Calculated properties

We ran r2SCAN+rVV10 on NbLiSeS (P6₃mc, No. 186) and found that its shear modulus G is 58 GPa and its elastic modulus is 140 GPa.
When Ta₃NbO₂₀As₄ (P2₁, No. 4) is calculated with r²SCAN, the shear modulus G is 36 GPa and the elastic modulus is 87 GPa.
We ran r2SCAN+rVV10 on Bi₃Sr (Pm3̄m, No. 221) and found that its shear modulus G is 14 GPa and its elastic modulus is 38 GPa.
When ZrLuN₂ (Pmma, No. 51) is calculated with GGA-PBEsol, the shear modulus G is 161 GPa and the elastic modulus is 390 GPa.
We ran r²SCAN on Cd2Zn3Se3S2 (Cmc21) and found that its shear modulus G is 24 GPa and its elastic modulus is 63 GPa.
We ran r²SCAN on Ta₂Zr₂C₃ (C2/m, No. 12) and found that its shear modulus G is 150 GPa and its elastic modulus is 367 GPa.
We ran r²SCAN on MoGd₆O₁₂ (R3̄, No. 148) and found that its shear modulus G is 67 GPa and its elastic modulus is 174 GPa.
When CuLiO₂ (P4̄m2, No. 115) is calculated with r2SCAN+U+rVV10, the shear modulus G is 49 GPa and the elastic modulus is 123 GPa.
We ran r2SCAN+rVV10 on Bi₄Pt₃Te₂ (P31m, No. 157) and found that its shear modulus G is 20 GPa and its elastic modulus is 54 GPa.
We ran r²SCAN on Na23Ag(CN2)12 (Cm) and found that its shear modulus G is 23 GPa.
We ran r2SCAN+rVV10 on La₂CaSb₂ (P4/mbm, No. 127) and found that its shear modulus G is 35 GPa and its elastic modulus is 87 GPa.
When MgZrRh2 (P4/mmm) is calculated with r²SCAN, the shear modulus G is 62 GPa and the elastic modulus is 163 GPa.